According to r2SCAN+SOC, electrons in BaCaGeO4 [#11] has a Seebeck coefficient S at T = 600 K and doping concentration 1e+18 cm⁻³ of -487 uV/K, a Seebeck coefficient S at T = 600 K and doping concentration 1e+19 cm⁻³ of -292 uV/K and a Seebeck coefficient S at T = 600 K and doping concentration 1e+20 cm⁻³ of -120 uV/K.